First-principles data

Crystal	Symmetry	System	Method	Remark	E_bind (Lu_Hf^{-1} + Sr_Hf^{0} ⇌ (Lu_Hf–Sr_Hf)^{-1}, > 0 is attractive) [eV]
monoclinic HfO2	P21/c	Lu–Sr defect pair (LuHf–SrHf)	r²SCAN	the host may rearrange around Lu_Hf–Sr_Hf(-1); the host may rearrange around Sr_Hf(0)	0.56